crystal & system & method & remark & result \\
\hline
Ni(cyclo[CCHCHCHCH])(NO) adsorbed on Ni/Si-terminated NiSi(010) (axes b < a < c) & - & rev-vdW-DF2 & this method missed its lab check; an adsorbate's ring lies on the surface, and has nearly left its metal & formation energy (against Ni(s), CH4(g), NH3(g), H2O(g) and H2(g)) 6.69 eV \\
SiHCl$_{2}$ on Si-terminated tetragonal MoSi$_{2}$(112) with 14.5 preadsorbed F atoms per nm² & periodic surface cell of 1.24 square nanometres & r2SCAN+rVV10//rev-vdW-DF2 & the same calculation in rev-vdW-DF2 missed its lab check on clean surfaces; the surface itself rearranges; the layer rearranges into a higher form than its reference, and a lower one may exist; an adsorbed state may be short-lived; the layer has a lower arrangement that the search missed; may include a further rebuilding of the surface & formation energy (against HCl(g), SiH4(g) and H2(g)) -1.61 eV; change in adsorption energy from the clean surface (positive if weaker) 1.13 eV \\
CH$_{2}$NH$_{2}$ at Al-terminated ZrAl$_{3}$(110) (D0₂₃ phase) & - & rev-vdW-DF2 & this method missed its lab check & formation energy (against CH4(g), NH3(g) and H2(g)) 0.06 eV \\
Pt(PF$_{3}$)$_{2}$ adsorbed on the Pt (111) facet & - & r2SCAN+rVV10//rev-vdW-DF2 & the same calculation in rev-vdW-DF2 missed its lab check; some starts fell apart, so it may be short-lived & formation energy (against Pt(s), HF(g), PH3(g) and H2(g)) -6.10 eV \\